Computed values

1. YInB2N4 [Cm]: DFT (PBE) formation enthalpy -0.4 eV/atom
2. K2ZrMoS6 [P4/mmm], at 6 GPa: DFT (r2SCAN) (remark: doubtful) electronic DOS in a window of about ±0.2 eV centered on the Fermi energy 0.379 states/eV per atom